Calculated properties

Task: estimate the PBEsol on r2SCAN geometries result for the recoil ejection of HfCl from the surface of chlorinated m-HfO2(-111) with 2.3 singly coordinated and 6.9 bridging Cl per nm² (kick along the outward surface normal applied to HfCl as a unit, bridging ligands included, 4 Hf-O, 2 Hf-Cl and 2 Cl-Hf surface bonds, Hf 2.16 Å beneath the topmost atom, 1.31 nm² supercell, T = 0 K) (remark: not checked against measurements).
Answer: energy required to fully detach neutral HfCl without re-optimisation of either fragment 18.78 eV

Task: estimate the ωB97X-D3(BJ) result for the transition state of the gas-phase addition Ta((CH3)3CN)(N(CH3)2)3 + SiH2Cl2 → Ta(SiH2ClNC(CH3)3)(N(CH3)2)3Cl (S = 0 pathway, step 2 of 2).
Answer: absolute frequency of the imaginary mode 63 1/cm and q_Hirshfeld (first reactant fragment) 0.27 e

Q: What does r2SCAN meta-GGA give for Mn at the Σ17 (530)[001] symmetric tilt grain boundary in bcc Mo (substituting for Mo, 1.15 solute atoms per nm²)?
A: The minimum Mn-Mo distance is 2.45 Å, the manganese solute charge by Bader partitioning is 0.03 e and the grain boundary expansion relative to the clean boundary, measured along the boundary normal is -0.03 Å.

Task: estimate the optB86b-vdW result for a HfS2-supported HfSSe layer (Se-Hf-S bottom to top) in AbC BcA registry (anion positions in capital letters, lowest plane first, strained to remove the lattice mismatch) (remark: not checked against measurements).
Answer: E_VBM − E_vac (top side) -5.788 eV and CB edge position vs. top vacuum level -5.312 eV

Task: estimate the r2SCAN+rVV10 result for polar orthorhombic (Pca21) ZrO2 with Ca on 6.25% of the cation sites and compensating vacancies on 3.12% of the O sites ((001) thin film under 0% epitaxial strain, equal biaxial, one Zr30Ca2O62 SQS supercell, single-domain, Cartesian 1 along the longest lattice vector of the polar cell, 3 along +P with fluorite as the zero of polarization) (remark: not checked against measurements; the polar phase is strongly distorted).
Answer: stiffness matrix element C44 71 GPa, stiffness matrix element C55 63 GPa and stiffness matrix element C66 83 GPa

Q: What does PBE0-D3(BJ)//ωB97X-D3(BJ) give for the reactant complex for gas-phase abstraction from RhH(PF3)4 by OH to give Rh(PF3)4 and H2O (2S+1 = 2) (remark: not checked against measurements)?
A: The ΔH(298 K) relative to separated reactants is -6.6 kJ mol⁻¹.

Q: What does rev-vdW-DF2 give for Rh(MeCp)(chd) adsorbed on Rh(211) precovered with 11.2 H per nm² (1.78 nm² cell, chd: 1,3-cyclohexadiene) (remark: this method missed its lab check on clean surfaces; an adsorbate's ring lies on the surface, and has nearly left its metal)?
A: The adsorption energy (negative values indicate binding) is -2.36 eV and the ΔΔE_ads vs. clean surface (positive = weaker binding) is 0.79 eV.

Task: estimate the RPBE-D3//r2SCAN+rVV10 result for Hf(NMe2)4 adsorbed on AlN(10-10), with one OH on each top Al and one H on each top N (coverage 1.08 per nm², reacted: split into HfC6H18N3 (on O) and C2H7N (with H from the surface, unbound), 1 Hf-N bond opened) (remark: not checked against measurements; the surface is metastable, as it has a lower form; other products may be lower).
Answer: E_ads for reactive adsorption from the gas phase (negative if exothermic) -2.22 eV

Task: estimate the r2SCAN meta-GGA result for an O atom (neighbours Ga at 1.88 Å (which has 3 O), In at 2.05 Å (5 O), In at 2.18 Å (6 O); 2.96 Å from the defect) at an O vacancy (charge 0; the missing O was bonded to 1 In, 1 Ga and 1 Zn; nearest metals Ga at 1.4 Å, Zn at 1.6 Å, In at 2.1 Å, Zn at 3.3 Å and Zn at 3.4 Å) in amorphous 5:1:3 indium-gallium-zinc oxide (remark: not checked against measurements; a learned potential made the glass; with the core hole its sign may differ).
Answer: O 1s binding energy shift without final-state effects, relative to the O average in the defect-free film -0.18 eV and O 1s binding energy shift in the initial-state approximation, relative to the same atom without the defect -0.20 eV

Q: What does r2SCAN meta-GGA give for an extra In atom in amorphous Ta50N32O18 (relaxed from the largest voids, mean over sites) (remark: not checked against measurements; a learned potential made the glass)?
A: The E_sol (ref. bulk In) is 1.78 eV.

Task: estimate the HSE06 at r2SCAN's lattice result for a nitrogen-for-oxygen substitution next to a vacancy on the magnesium sublattice (N(O)–V(Mg)) in rock-salt magnesium monoxide (charge +1, Cs symmetry, local vibrational mode: the only one, mainly a stretch of O-N) (remark: its lab check passed, but had no case like this).
Answer: harmonic vibrational frequency 1291 1/cm

Q: What does HSE06 hybrid DFT give for a nitrogen-for-oxygen substitution (N(O)) in cubic dysprosium sesquioxide (remark: not checked against measurements)?
A: The maximum stable charge state is 4 e.

Q: What does r2SCAN+rVV10 give for a single Sn adatom at a square-microfacet (A-type) step on the Cu(111) surface (remark: this method missed its lab check on metal adatoms)?
A: The adsorption energy at the step foot, relative to the free atom (negative = bound) is -4.539 eV.

Q: What does HSE06-D3(BJ)//r2SCAN+rVV10 give for the reaction O-H* + Si2Cl6 → O-Si(SiCl3)Cl2* + HCl (first ligand exchange; SiCl3 = trichlorosilyl) on β-Si3N4(0001) with respective OH and NH surface densities of 6.0 and 6.0 nm⁻² (A_cell = 1.50 nm²) (remark: not checked against measurements; a more strongly bound state lies off this path; the gas binds more strongly elsewhere, from where a barrier would be higher)?
A: The adsorption energy prior to reaction (negative values indicate binding) is -0.53 eV.

Task: estimate the DFT-LDA result for perovskite CaTiO3 with 1 Na for Ca and 1 Ta for Ti in 8 formula units (one quasi-random cell, stress-free, space group P1, pseudocubic axes a ≤ b ≤ c, single domain at 0 K and fixed strain) (remark: the same calculation in r2SCAN+rVV10 missed its lab check; the perovskite cell's tilts and polarity may come from its cation order; the cell is polar, so this may be a frozen ferroelectric's response; r2SCAN+rVV10 overestimates undoped CaTiO3's permittivity).
Answer: mean static dielectric constant ε_0 159, static dielectric tensor component ε_aa 140, zero-frequency dielectric constant for E ∥ b 242 and static k value in the c direction 94.0

Task: estimate the r2SCAN meta-GGA result for Ti on Al's site in luzonite Ga3AlAs4 (P-43m) (an ordered alloy).
Answer: titanium Bader net charge at a total defect charge of +1 1.56 e, titanium Bader net charge at a total defect charge of 0 1.47 e and titanium Bader net charge at a total defect charge of -1 1.28 e